Calculated properties

formula	symmetry	system	functional	conduction-band effective mass [m0]
Si₂CN₄	Aea2	under biaxial strain of +3.6% in the (001) plane, other dimensions fixed	GFN1-xTB (tight binding)	1.48
KLiH₂Se₂	P4̄m2	-	RPBE+D3	0.39